DFT results

Within DFT-r2SCAN, monoclinic La2Ni2In3 (space group #12) is found to have an elastic modulus c44 of 46.1 GPa, an elastic modulus c55 of 30.1 GPa, an elastic modulus c66 of 30.0 GPa, an elastic modulus c15 of 8.2 GPa, an elastic modulus c25 of -0.6 GPa and an elastic modulus c35 of 4.4 GPa.